Computed values

PET-OMat-S+D3(BJ) (machine-learned potential) gives In2SeS (R3m) (at 6 GPa) a volume of 24.3 Å³ per atom. PBE predicts that Cu₂In intermetallic (Amm2) has a volume of 15.9 Å³ per atom.